DFT results

[GGA-PBEsol] SnTiO2Se in Pmm2 (remark: doubtful: it includes the strain energy of another functional's geometry): formation enthalpy = -1.66 eV/atom
[MACE-MPA-0 (machine-learned potential)] MnFeCoNi in Pmm2 (remark: not the ground state): formation enthalpy = 0.01 eV/atom
[PET-MAD-S 1.6 (machine-learned potential)] SnSiGe2 in P3m1: formation enthalpy = 0.08 eV/atom
[PET-OMat-S (machine-learned potential)] GaInAsSb in R3m: formation enthalpy = -0.12 eV/atom